formula & system & method & remark & log10 of the uptake rate ratio of Mo(110) to HfO2 at 250 °C & log10 of the uptake rate ratio of Mo(110) to HfO2 at 400 °C & log10 of the uptake rate ratio of Mo(110) to HfO2 at 550 °C \\
\hline
bare Mo(110) versus amorphous HfO2 with 6.7 OH per nm² & initial uptake of MoCl5 with no inhibitor, precursor at 10 Pa & transition-state theory on optB88-vdW//r2SCAN+rVV10 (no better than guessing on published processes) & r2SCAN+rVV10 missed its lab check on sticking probabilities; first steps on ideal surfaces, not a film's selectivity; one patch of a glass that a learned potential made; this approach missed its lab check on selectivity; uptake on HfO2 may be too high; uptake on Mo(110) may be too high & 0.0 & 0.0 & 0.0 \\